| compound | symmetry | functional | result |
|---|---|---|---|
| Rb3ScF6 | Fm-3m | r²SCAN | calculated least direct gap 7.07 eV |
| Sc2NiSe | Cmcm | r²SCAN | states at the Fermi level 0.74 per eV per atom |
| Ti5Au2Al | I4/mmm | r²SCAN | resistivity times mean free path along worst axis 43.3 ×10⁻¹⁶ Ω m² |
| cubic Laves phase NpOs2 | - | r²SCAN | interband ε2 (3 eV) 22; interband ε2 (5 eV) 12 |